When an ordered monolayer of the thiol C6H6S (R-SH → RS* + ½ H2, R = phenyl) on bare ZrN(100) surface is calculated with BEEF-vdW on rev-vdW-DF2 geometries (remark: not checked against measurements; a small difference, which magnifies errors), the ΔE per added molecule (3.18 → 3.82 molecules/nm², ΔE < 0 favorable) is -1.5 eV and the ΔE per added molecule (3.82 → 4.77 molecules/nm², ΔE < 0 favorable) is -0.7 eV. When an ordered monolayer of the carboxylic acid C5H10O2 (R-COOH → RCOO* + ½ H2, R = butyl) on clean Rh(111) is calculated with rev-vdW-DF2 (remark: not checked against measurements; a small difference, which magnifies errors), the ΔE per added molecule (4.02 → 4.60 molecules/nm², ΔE < 0 favorable) is -1.2 eV and the ΔE per added molecule (4.60 → 5.36 molecules/nm², ΔE < 0 favorable) is -0.8 eV. We ran r2SCAN+rVV10 on rev-vdW-DF2 geometries on an ordered monolayer of the carboxylic acid C12H24O3 (R-COOH → RCOO* + ½ H2, R = 11-hydroxyundecyl) on bare TiN(100) surface (remark: not checked against measurements; a small difference, which magnifies errors) and found that its ΔE per added molecule (3.20 → 3.74 molecules/nm², ΔE < 0 favorable) is -3.7 eV and its ΔE per added molecule (3.74 → 4.48 molecules/nm², ΔE < 0 favorable) is -3.5 eV. When an ordered monolayer of the thiol C4H10S (R-SH → RS* + ½ H2, R = butyl) on bare CoSi2(111), ending in a Si-Co-Si trilayer is calculated with r2SCAN+rVV10 on rev-vdW-DF2 geometries (remark: not checked against measurements; a small difference, which magnifies errors), the ΔE per added molecule (3.28 → 4.10 molecules/nm², ΔE < 0 favorable) is -1.2 eV and the ΔE per added molecule (4.10 → 5.47 molecules/nm², ΔE < 0 favorable) is -0.3 eV. When an ordered monolayer of the phosphonic acid C6H7O3P (R-PO(OH)2 → RPO3H* + ½ H2, R = phenyl) on bare WC(0001), ending in W is calculated with optB88-vdW on rev-vdW-DF2 geometries (remark: not checked against measurements; a small difference, which magnifies errors), the ΔE per added molecule (3.42 → 3.90 molecules/nm², ΔE < 0 favorable) is -4.9 eV and the ΔE per added molecule (3.90 → 4.55 molecules/nm², ΔE < 0 favorable) is -5.2 eV. We ran optB88-vdW on rev-vdW-DF2 geometries on an ordered monolayer of the thiol C11H25NS (R-SH → RS* + ½ H2, R = 11-aminoundecyl) on clean Cu(100) (remark: not checked against measurements; without the metal adatoms that real thiolates bind; a small difference, which magnifies errors) and found that its ΔE per added molecule (3.94 → 4.51 molecules/nm², ΔE < 0 favorable) is -2.5 eV and its ΔE per added molecule (4.51 → 5.26 molecules/nm², ΔE < 0 favorable) is -3.0 eV. We ran r2SCAN+rVV10 on rev-vdW-DF2 geometries on an ordered monolayer of the alkyne C14H26 (R-C≡CH → RCC* + ½ H2, R = dodecyl) on bare Au(111) (remark: not checked against measurements; without the herringbone reconstruction; a small difference, which magnifies errors) and found that its ΔE per added molecule (3.92 → 4.58 molecules/nm², ΔE < 0 favorable) is -0.7 eV and its ΔE per added molecule (4.58 → 5.49 molecules/nm², ΔE < 0 favorable) is -0.9 eV. When an ordered monolayer of the alkyne C8H6 (R-C≡CH → RCC* + ½ H2, R = phenyl) on bare NiAl(110) surface is calculated with BEEF-vdW on rev-vdW-DF2 geometries (remark: not checked against measurements; a small difference, which magnifies errors), the ΔE per added molecule (3.46 → 4.33 molecules/nm², ΔE < 0 favorable) is -0.6 eV. We ran r2SCAN+rVV10 on rev-vdW-DF2 geometries on an ordered monolayer of the thiol C18H38S (R-SH → RS* + H*, R = octadecyl, H* on a surface anion) on bare monoclinic ZrO2(001) (remark: not checked against measurements; the surface may rebuild to a lower form; a small difference, which magnifies errors; at one density or more, includes a rearrangement of the surface) and found that its ΔE per added molecule (2.48 → 3.73 molecules/nm², ΔE < 0 favorable) is -3.3 eV. When an ordered monolayer of the thiol C6HF5S (R-SH → RS* + ½ H2, R = pentafluorophenyl) on bare Ir(111) is calculated with rev-vdW-DF2 (remark: not checked against measurements; a thicker slab probably binds a little more strongly; a small difference, which magnifies errors; at one density or more, a ring has leant over, and binds through its carbons), the ΔE per added molecule (2.62 → 3.14 molecules/nm², ΔE < 0 favorable) is -0.9 eV and the ΔE per added molecule (3.14 → 3.93 molecules/nm², ΔE < 0 favorable) is -0.7 eV. When an ordered monolayer of the carboxylic acid C3H6O2 (R-COOH → RCOO* + ½ H2, R = ethyl) on clean Ag(111) is calculated with BEEF-vdW on rev-vdW-DF2 geometries (remark: not checked against measurements; a small difference, which magnifies errors), the ΔE per added molecule (3.97 → 4.63 molecules/nm², ΔE < 0 favorable) is -0.1 eV and the ΔE per added molecule (4.63 → 5.56 molecules/nm², ΔE < 0 favorable) is 0.2 eV. We ran rev-vdW-DF2 on an ordered monolayer of the carboxylic acid C12H24O2 (R-COOH → RCOO* + H*, R = undecyl, H* on a surface anion) on uncovered (110) surface of SnO2 with the rutile structure (remark: not checked against measurements; sensitive to the slab's thickness; a small difference, which magnifies errors) and found that its ΔE per added molecule (2.33 → 3.11 molecules/nm², ΔE < 0 favorable) is -2.5 eV. When an ordered monolayer of the phosphonic acid C4H11O3P (R-PO(OH)2 → RPO3* + H2, R = butyl) on clean Al(111) is calculated with rev-vdW-DF2 (remark: not checked against measurements; a thicker slab binds a little more weakly; a small difference, which magnifies errors; at one density or more, the molecules pull a cation off the surface, and may etch it), the ΔE per added molecule (4.15 → 4.84 molecules/nm², ΔE < 0 favorable) is -8.2 eV. We ran BEEF-vdW on rev-vdW-DF2 geometries on an ordered monolayer of the silanetriol C12H25F3O3Si (O-H* + R-Si(OH)3 → O-Si(OH)2R* + H2O, R = 12,12,12-trifluorododecyl) on β-Si3N4(0001) with surface densities of 6.0 nm⁻² for OH and 6.0 nm⁻² for NH (remark: not checked against measurements; the silanes aren't cross-linked; the uncoated surface has a lower, rebuilt form; a small difference, which magnifies errors) and found that its ΔE per added molecule (2.00 → 4.00 molecules/nm², ΔE < 0 favorable) is -0.2 eV. We ran optB88-vdW on rev-vdW-DF2 geometries on an ordered monolayer of the amine C4H11N (R-NH2 → RNH2*, R = butyl) on bare rutile TiO2(110) (remark: not checked against measurements; sensitive to the slab's thickness; a small difference, which magnifies errors) and found that its ΔE per added molecule (2.61 → 3.49 molecules/nm², ΔE < 0 favorable) is -1.2 eV. When an ordered monolayer of the carboxylic acid C12H24O3 (R-COOH → RCOO* + ½ H2, R = 11-hydroxyundecyl) on clean Ni(111) is calculated with BEEF-vdW on rev-vdW-DF2 geometries (remark: not checked against measurements; a small difference, which magnifies errors), the ΔE per added molecule (3.85 → 4.81 molecules/nm², ΔE < 0 favorable) is -0.8 eV and the ΔE per added molecule (4.81 → 5.50 molecules/nm², ΔE < 0 favorable) is -0.2 eV. When an ordered monolayer of the amine C10H6F17N (R-NH2 → RNH2*, R = 1H,1H,2H,2H-perfluorodecyl) on bare tetragonal SrTiO3(001), TiO2-ended is calculated with r2SCAN+rVV10 on rev-vdW-DF2 geometries (remark: not checked against measurements; a small difference, which magnifies errors), the ΔE per added molecule (1.65 → 2.20 molecules/nm², ΔE < 0 favorable) is -1.8 eV and the ΔE per added molecule (2.20 → 3.30 molecules/nm², ΔE < 0 favorable) is -1.9 eV. We ran BEEF-vdW on rev-vdW-DF2 geometries on an ordered monolayer of the thiol C7H8S (R-SH → RS* + H*, R = benzyl, H* on a surface anion) on bare AlN(10-10) (remark: not checked against measurements; a small difference, which magnifies errors) and found that its ΔE per added molecule (2.59 → 3.24 molecules/nm², ΔE < 0 favorable) is -3.4 eV and its ΔE per added molecule (3.24 → 4.32 molecules/nm², ΔE < 0 favorable) is -2.6 eV. We ran BEEF-vdW on rev-vdW-DF2 geometries on an ordered monolayer of the carboxylic acid C5H10O2 (R-COOH → RCOO* + H*, R = butyl, H* on a surface anion) on bare RuO2(110) surface (remark: not checked against measurements; r2SCAN+rVV10's magnetism here may be an artefact; a small difference, which magnifies errors; at one density or more, not every molecule is bonded to the surface; at one density or more, protons moved, so the layer isn't quite the equation's product; at one density or more, without spin, though the layer may be magnetic) and found that its ΔE per added molecule (3.40 → 5.10 molecules/nm², ΔE < 0 favorable) is -0.8 eV. We ran BEEF-vdW on rev-vdW-DF2 geometries on an ordered monolayer of the carboxylic acid C12H24O2 (R-COOH → RCOO* + ½ H2, R = undecyl) on bare RuAl(110) surface (remark: not checked against measurements; r2SCAN+rVV10's magnetism here may be an artefact; a small difference, which magnifies errors) and found that its ΔE per added molecule (3.19 → 3.99 molecules/nm², ΔE < 0 favorable) is -2.3 eV and its ΔE per added molecule (3.99 → 5.32 molecules/nm², ΔE < 0 favorable) is -1.3 eV. When an ordered monolayer of the alcohol C10H5F17O (R-OH → RO* + ½ H2, R = 1H,1H,2H,2H-perfluorodecyl) on clean Ta(110) is calculated with optB88-vdW on rev-vdW-DF2 geometries (remark: not checked against measurements; a small difference, which magnifies errors), the ΔE per added molecule (2.61 → 3.26 molecules/nm², ΔE < 0 favorable) is -3.8 eV and the ΔE per added molecule (3.26 → 3.72 molecules/nm², ΔE < 0 favorable) is -2.6 eV. When an ordered monolayer of the amine C6H7N (R-NH2 → RNH2*, R = phenyl) on clean Pt(111) is calculated with BEEF-vdW on rev-vdW-DF2 geometries (remark: not checked against measurements; a small difference, which magnifies errors; at one density or more, not every molecule is bonded to the surface), the ΔE per added molecule (3.75 → 4.28 molecules/nm², ΔE < 0 favorable) is -1.3 eV and the ΔE per added molecule (4.28 → 5.00 molecules/nm², ΔE < 0 favorable) is 0.6 eV. When an ordered monolayer of the amine C4H11N (R-NH2 → RNH2*, R = butyl) on clean (1-102) facet of α-phase Al2O3 is calculated with BEEF-vdW on rev-vdW-DF2 geometries (remark: not checked against measurements; a small difference, which magnifies errors), the ΔE per added molecule (2.74 → 4.11 molecules/nm², ΔE < 0 favorable) is -1.5 eV. We ran r2SCAN+rVV10 on rev-vdW-DF2 geometries on an ordered monolayer of the carboxylic acid C12H25NO2 (R-COOH → RCOO* + H*, R = 11-aminoundecyl, H* on a surface anion) on bare GaN(10-10) surface (remark: not checked against measurements; a small difference, which magnifies errors) and found that its ΔE per added molecule (2.43 → 3.04 molecules/nm², ΔE < 0 favorable) is -4.7 eV and its ΔE per added molecule (3.04 → 4.06 molecules/nm², ΔE < 0 favorable) is -3.2 eV. We ran BEEF-vdW on rev-vdW-DF2 geometries on an ordered monolayer of the sulfonic acid C6H6O3S (R-SO3H → RSO3* + H*, R = phenyl, H* on a surface anion) on bare m-HfO2(001) surface (remark: not checked against measurements; the surface may rebuild to a lower form; a small difference, which magnifies errors; at one density or more, includes a rearrangement of the surface) and found that its ΔE per added molecule (2.53 → 3.79 molecules/nm², ΔE < 0 favorable) is -1.3 eV. When an ordered monolayer of the thiol C11H24OS (R-SH → RS* + H*, R = 11-hydroxyundecyl, H* on a surface anion) on bare wurtzite ZnO(10-10) is calculated with r2SCAN+rVV10 on rev-vdW-DF2 geometries (remark: not checked against measurements; a small difference, which magnifies errors), the ΔE per added molecule (2.98 → 3.98 molecules/nm², ΔE < 0 favorable) is -2.8 eV and the ΔE per added molecule (3.98 → 4.47 molecules/nm², ΔE < 0 favorable) is -2.5 eV. We ran BEEF-vdW on rev-vdW-DF2 geometries on an ordered monolayer of the alkyne C12H5F17 (R-C≡CH → RCC* + ½ H2, R = 1H,1H,2H,2H-perfluorodecyl) on clean Co(0001) (remark: not checked against measurements; a small difference, which magnifies errors) and found that its ΔE per added molecule (2.72 → 3.17 molecules/nm², ΔE < 0 favorable) is -1.6 eV and its ΔE per added molecule (3.17 → 3.81 molecules/nm², ΔE < 0 favorable) is -2.0 eV. When an ordered monolayer of the aminosilane C6H17NSi (O-H* + R-SiMe2(NMe2) → O-SiMe2R* + HNMe2, R = ethyl) on 4H-SiC(0001), with one OH on each top Si atom is calculated with r2SCAN+rVV10 on rev-vdW-DF2 geometries (remark: not checked against measurements; on the hexagonally stacked one of this polytype's two terraces; a small difference, which magnifies errors), the ΔE per added molecule (2.04 → 2.44 molecules/nm², ΔE < 0 favorable) is 0.9 eV and the ΔE per added molecule (2.44 → 3.05 molecules/nm², ΔE < 0 favorable) is -1.4 eV. We ran r2SCAN+rVV10 on rev-vdW-DF2 geometries on an ordered monolayer of the carboxylic acid C19H38O2 (R-COOH → RCOO* + H*, R = octadecyl, H* on a surface anion) on pristine (0001) surface of hexagonal La2O3 (remark: not checked against measurements; a small difference, which magnifies errors; at one density or more, includes a rearrangement of the surface) and found that its ΔE per added molecule (2.99 → 3.74 molecules/nm², ΔE < 0 favorable) is -4.3 eV and its ΔE per added molecule (3.74 → 4.99 molecules/nm², ΔE < 0 favorable) is -1.7 eV.